NH₂ adsorbed on Si(100)-(2×1) with one OH and one H per dimer, all OH on the same side of the row (coverage 0.85 per nm², intact) was studied in rev-vdW-DF2//r2SCAN+rVV10 (remark: not checked against measurements; a self-trapped state could be lower; the gap nearly closes, so it's sensitive to the cell and method; at best metastable, as a reacted form is lower in r2SCAN+rVV10; a bond of the surface opens), where its adsorption energy, defined as E(adsorbate/surface) − E(surface) − E(free adsorbate) equals -2.15 eV. Within r2SCAN meta-GGA, antipolar o-Hf₀.₅Zr₀.₅O₂ (Pbca) containing 3.12% Gd and 3.12% Sc on a cation basis plus compensating V_O on 1.56% of the O sublattice (stress-free, one quasi-random Hf15Zr15GdScO63 cell) (remark: not checked against measurements) is found to have a total energy relative to the ferroelectric orthorhombic phase (Pca21) of -11.0 meV per formula unit. A free-standing 0.92 nm thick (111) film of CoSi2 in Fm-3m (9 atomic layers, both faces Si-terminated and cut 0.77 Å above the next Co layer, 300 K, current along [1-21]) was studied in RPBE on rescaled r2SCAN geometries (remark: not checked against measurements), where its ballistic conductance per unit width equals 11.5 G₀/nm, its specific ballistic conductance Gb/A equals 0.959 ×10¹⁵ S/m², its bulk-normalized ballistic conductance per area equals 1.20 and its conductivity relative to bulk at the same constant relaxation time equals 0.747. The reaction [C2H5O]* + Hf(NMe2)4 → NMe2* + [C2H5O]Hf(NMe2)3 (Hf(NMe2)4 = tetrakis(dimethylamido)hafnium) at a full inhibitor layer of ethanol (bound by EtOH + OH* → C2H5O* + H2O; 3.4 per nm²) on amorphous MoO3 with 4.1 OH per nm² (a model of molybdenum's native oxide) (1.46 nm² cell) was studied in optB88-vdW//r2SCAN+rVV10 (remark: not checked against measurements; from a constrained structure, not a true saddle; one patch of a glass that a learned potential made), where its ETS relative to the separated reactants equals -1.71 eV.